When NaGeP(11-20) (P6₃mc, hexagonal) (3.6 Å film) is calculated with HSE, the surface energy is 0.51 J/m².
We ran HISS on TiVO₄(110) (I4₁md, tetragonal) (11.4 Å film) (remark: doubtful: it includes the strain energy of another functional's geometry) and found that its surface energy is 0.78 J/m².
We ran r²SCAN on the (101) surface of Ti3InAl2 (P4/mmm) (8.4 Å film) and found that its surface energy is 1.84 J/m².
We ran SG4 on NiSn₆Bi(110) (C2/m, monoclinic) (10.3 Å film) (remark: doubtful: it includes the strain energy of another functional's geometry) and found that its surface energy is 0.62 J/m².
When CeAu₄Zn₂(100) (I4/mmm, tetragonal) (3.5 Å film) is calculated with mBEEF (remark: doubtful: it includes the strain energy of another functional's geometry), the surface energy is 1.07 J/m².
We ran TM on the (100) surface of D022 NbAl3 (I4/mmm) (7.6 Å film) (remark: doubtful: it includes the strain energy of another functional's geometry) and found that its surface energy is 2.42 J/m².
When La₃ZnIn₂(110) (P4/mmm, tetragonal) (5.3 Å film) is calculated with PET-OMat-S (machine-learned potential), the surface energy is 0.69 J/m².
When Ta₅Mo(100) (C2/m, monoclinic) (4.9 Å film) is calculated with PET-OMat-S (machine-learned potential), the surface energy is 2.55 J/m².
We ran BLYP on Sc₃Pd₂Al₃Si(10-10) (P-62m, hexagonal) (12.2 Å film) (remark: doubtful: it includes the strain energy of another functional's geometry) and found that its surface energy is 1.07 J/m².
We ran WC on AgGa₂AsSe₂(100) (I-4m2, tetragonal) (6.0 Å film) (remark: doubtful: it includes the strain energy of another functional's geometry) and found that its surface energy is 0.56 J/m².
When Ag₂GeSTe₂(100) (Cmc2₁, orthorhombic) (13.0 Å film) is calculated with HSEsol (remark: doubtful: it includes the strain energy of another functional's geometry), the surface energy is 0.12 J/m².
When Cd₃Se₂Te(010) (Fdd2, orthorhombic) (6.6 Å film) is calculated with r²SCAN, the surface energy is 0.33 J/m².
When Ta₅Mo₄Pt(110) (P4/mmm, tetragonal) (4.6 Å film) is calculated with HSE (remark: doubtful: it includes the strain energy of another functional's geometry), the surface energy is 2.80 J/m².
When VSn₂(101) (I4/mcm, tetragonal) (10.3 Å film) is calculated with MS1 (remark: doubtful: it includes the strain energy of another functional's geometry), the surface energy is 1.11 J/m².
We ran BEEF-vdW on AcTlSe₂(10-10) (R-3m, rhombohedral) (13.0 Å film) (remark: doubtful: it includes the strain energy of another functional's geometry) and found that its surface energy is 0.65 J/m².
When the (10-10) surface of RuCuZn2 (R-3m) (7.7 Å film) is calculated with HSEsol (remark: doubtful: it includes the strain energy of another functional's geometry), the surface energy is 1.73 J/m².
We ran PET-OMat-S (machine-learned potential) on VAgAl₂(110) (P4/mmm, tetragonal) (9.7 Å film) and found that its surface energy is 1.42 J/m².
When B2 TmCd(110) (5.2 Å film) is calculated with LDA (remark: doubtful: it includes the strain energy of another functional's geometry), the surface energy is 0.92 J/m².
When Pb₃Sn₂SeTe₄(110) (I4/mmm, tetragonal) (9.5 Å film) is calculated with MACE-MPA-0 (machine-learned potential), the surface energy is 0.19 J/m².
When the (001) surface of MnCo2 (Cmcm) (9.7 Å film) is calculated with GGA-PBEsol (remark: doubtful), the surface energy is 3.13 J/m².
We ran r²SCAN on Co₂NiAl₃(110) (P4/mmm, tetragonal) (8.0 Å film) and found that its surface energy is 2.14 J/m².
When Ba₄SbTe₂Cl(100) (I4/mmm, tetragonal) (13.7 Å film) is calculated with r2SCAN+D3(BJ)-ATM, the surface energy is 0.37 J/m².
When BaCaPt(101) (P4/nmm, tetragonal) (12.2 Å film) is calculated with MACE-MPA-0 (machine-learned potential), the surface energy is 0.52 J/m².
When ordered In₀.₅Ga₀.₅F₃(11-20) (R-3, rhombohedral) (10.3 Å film) is calculated with GGA-PBEsol, the surface energy is 0.69 J/m².
We ran GGA-PBEsol on MnFe₂CoNi₂(110) (P4/mmm, tetragonal) (6.9 Å film) and found that its surface energy is 2.64 J/m².
We ran HSE on GaTaO₄(110) (C2/m, monoclinic) (10.8 Å film) and found that its surface energy is 0.79 J/m².
When Au₂AgCuIn(11-20) (R3m, rhombohedral) (8.9 Å film) is calculated with HSE (remark: doubtful: it includes the strain energy of another functional's geometry), the surface energy is 0.61 J/m².
When ordered Cd₀.₆Hg₀.₄S₀.₆Se₀.₄(100) (C2, monoclinic) (9.4 Å film) is calculated with HSEsol (remark: doubtful: it includes the strain energy of another functional's geometry), the surface energy is 0.58 J/m².
We ran vdW-DF3-opt1 on Ca₄IrCu(001) (C2/c, monoclinic) (8.0 Å film) (remark: doubtful: it includes the strain energy of another functional's geometry) and found that its surface energy is 0.79 J/m².
When Sc₃RhCo₂Ge₃(010) (Amm2, orthorhombic) (22.1 Å film) is calculated with N12 (remark: doubtful: it includes the strain energy of another functional's geometry), the surface energy is 2.24 J/m².
We ran GGA-PBEsol on HfCu₄Zn₄(100) (I4/mmm, tetragonal) (4.2 Å film) and found that its surface energy is 1.66 J/m².
We ran r²SCAN on La₃Pt₂NiZnSn₂(010) (Amm2, orthorhombic) (19.4 Å film) and found that its surface energy is 1.02 J/m².